Computed values

orthorhombic Pd2S3 (Cmcm) by r²SCAN+rVV10 → average volume of palladium atoms by Bader partitioning 17.1 Å³, average volume of sulfur atoms by Bader partitioning 21.9 Å³
K2CoNpO6 (I4/mmm) by HSE → theoretical min. direct gap 2.24 eV, theoretical band gap with SOC 2.16 eV
Pb2Br3F (C2/m) by r²SCAN + spin-orbit coupling → spin splitting ΔEVB 0.00 meV, k-linear spin-splitting coefficient of the valence band 0.00 eV Å, SOC-induced conduction-band spin splitting 0.00 meV, coefficient α of the linear-in-k spin splitting in the conduction band 0.00 eV Å
orthorhombic AlGa2Ag3 (Pmmn) by r²SCAN → wavelength of the reflectance dip 570 nm, dip reflectance 73 %